First-principles data

[PET-OMAD-S (machine-learned potential)] RbCdP in #194: compression modulus = 31 GPa
[PBEsol] Ti4GaSi in I422: compression modulus = 136 GPa
[PBEsol] LiNbSeO₆ in #146: compression modulus = 128 GPa
[PBEsol] Nb2P3 in P-6m2: compression modulus = 156 GPa
[PBEsol] Ba₄SbCl₅ in #71: compression modulus = 27 GPa
[PBEsol] Bi3Sb2Se in P-3m1: compression modulus = 59 GPa
[PET-OMAD-S (machine-learned potential)] ordered Cd₀.₂₅Zn₀.₇₅Se₀.₅S₀.₂₅Te₀.₂₅ in #8: compression modulus = 58 GPa
[SevenNet-l3i5 (machine-learned potential)] Ni₈Ga in #139: compression modulus = 188 GPa